Computed values

According to HSE06 (partly with r2SCAN force constants) + T-matrix and Boltzmann transport, a substitutional Bi impurity at the Si site (Bi_Si) in 4H-silicon carbide [P63mc, no. 186] (4H, hexagonal silicon site, +1 charge state, defect density 1e20 cm⁻³, electron-phonon scattering neglected, isotropic average) (remark: the same calculation in r2SCAN missed its lab check on dopants that give free carriers; the defect's scattering is probably a little low; from a small supercell, whose images affect the defect strongly) has a lattice thermal conductivity at 300 K (free paths limited by boundaries to 20 nm) of 26.4 W/(m K), a lattice thermal conductivity at 300 K (free paths limited by boundaries to 100 nm) of 56.7 W/(m K) and a lattice thermal conductivity at 300 K (free paths limited by boundaries to 1000 nm) of 86.6 W/(m K).